PBEsol predicts that ordered Mg₀.₂₅Zn₀.₇₅S in P3m1 (+3% equibiaxial strain in (0001)) has a lowest optical phonon at the zone centre (negative if imaginary) of 52.32 cm⁻¹.
PBEsol predicts that wurtzite AlN (-0.8% equibiaxial strain in (101̄0)) has a lowest optical phonon at the zone centre (negative if imaginary) of 235.1 cm⁻¹ and a mean electronic relative permittivity of 4.543. In the lab, unstrained AlN (P63mc) shows an electronic permittivity of 4.6.
LDA gives a sheet of ZrPI (+3% biaxial strain in its plane) a lowest optical phonon at the zone centre (negative if imaginary) of 90.66 cm⁻¹.
MACE-MPA-0 (machine-learned potential) predicts that ScFePd in Imma has a lowest optical phonon at the zone centre (negative if imaginary) of 40.39 cm⁻¹.
r2SCAN predicts that rock-salt SrS in Fm3̄m ([001] axis strained uniaxially by +3%) has a lowest optical phonon at the zone centre (negative if imaginary) of 142.1 cm⁻¹.
MACE-MPA-0 (machine-learned potential) gives Ga₂PN in P4̄m2 (pressurized to 8 GPa) a lowest optical phonon at the zone centre (negative if imaginary) of 101.7 cm⁻¹.
r2SCAN gives Ni3Au in Pm-3m a lowest optical phonon at the zone centre (negative if imaginary) of 131.8 cm⁻¹.
PET-MAD-S 1.6 (machine-learned potential) predicts that Sn₅ZnP₂BiAs in Amm2 has a lowest optical phonon at the zone centre (negative if imaginary) of -58.59 cm⁻¹.
PBE predicts that a 2D sheet of bismuth telluride Bi₂Te₃ (biaxial in-plane strain ε = -1%) has a lowest optical phonon at the zone centre (negative if imaginary) of 32.88 cm⁻¹.
PET-OMat-S+D3(BJ) (machine-learned potential) predicts that In3Ga2AlSb6 in P3m1 has a lowest optical phonon at the zone centre (negative if imaginary) of 19.14 cm⁻¹.
PBEsol predicts that BaCdAsF in P4/nmm ([001] axis strained uniaxially by +1%) has a lowest optical phonon at the zone centre (negative if imaginary) of 57.92 cm⁻¹.
PET-MAD-S 1.6 (machine-learned potential) gives V4C in Pm-3m a lowest optical phonon at the zone centre (negative if imaginary) of 188.6 cm⁻¹.
MACE-MPA-0 (machine-learned potential) predicts that the lanthanum nickel aluminum oxide La₂NiAlO₆ in P4/mmm has a lowest optical phonon at the zone centre (negative if imaginary) of 68.24 cm⁻¹.
PBEsol gives InBPSb in Pmm2 a lowest optical phonon at the zone centre (negative if imaginary) of 55.28 cm⁻¹.
GFN1-xTB (tight binding) predicts that BAl₅P₆ in Cm has a lowest optical phonon at the zone centre (negative if imaginary) of 85.64 cm⁻¹.
PBEsol gives CuAl2-type Pb₂Au a lowest optical phonon at the zone centre (negative if imaginary) of 41.74 cm⁻¹.